- In₂AuZr (No. 123): MACE-MPA-0 (machine-learned potential) formation energy per atom -0.4 eV per atom
- Ga₂InAlS₄Se₂ (No. 1): r²SCAN+D3(BJ) electron effective mass m* 0.24 mₑ
- ScCsS₂ (No. 166): r2SCAN average volume per atom 26 Å^3/atom
- PdKRbBr₄ (No. 47): r2SCAN (remark: without LO-TO splitting) highest phonon wavenumber at q = 0 (without LO–TO splitting) 245 cm-1
- Al₃NiW₂ (No. 166): r²SCAN+rVV10 formation energy per atom -0.3 eV per atom
- MgZn5Te6 (P3m1): N12 (remark: doubtful: it includes the strain energy of another functional's geometry) formation energy per atom -0.4 eV per atom
- RhCuIr₂Ba₂B₄ (No. 21): PET-OMat-S (machine-learned potential) bulk modulus B 90 GPa
- SnHgRb₂Te₄ (No. 121): Hartree-Fock theoretical minimum vertical band gap 6.105 eV
- Sn₄PbSeTe₄ (No. 107): HSE06 formation energy per atom -0.3 eV per atom
- RhGdH₆ (No. 166): PBEsol hole effective mass (harmonic mean over directions) 0.203 mₑ, G_VRH 50.03 GPa, VRH Young's modulus 124.3 GPa, c11 166.6 GPa, c12 44.76 GPa, c13 46.53 GPa
- In₂Se (diindium selenide) (No. 164): rSCAN average DOS within approximately ±0.2 eV of the Fermi level 0.283 states/eV per atom, ⟨vF⟩ 8.303 10⁵ m/s
- InTa₃ (No. 123), +2.4% (100) biaxial strain, out-of-plane dimension fixed: r2SCAN lowest optical phonon frequency at Γ (imaginary shown as negative) 99.90 cm-1